Simulation summary

tetragonal ScWIr6 in P4/mmm, #123
functional: r2SCAN
states at the Fermi level per eV per atom of its element (Sc 3d): 0.14
states at the Fermi level per eV per atom of its element (W 5d): 0.24
states at the Fermi level per eV per atom of its element (Ir 5d): 0.45